Computed values

| Formula | Symmetry | Method | Remark | Energy relative to the composition-weighted average of ScPO₄ and YPO₄ in their I41/amd forms [meV atom⁻¹] |
|---|---|---|---|---|
| O₈P₂ScY | I4̄m2, #119 | TPSS | doubtful: it includes the strain energy of another functional's geometry | 18.94 |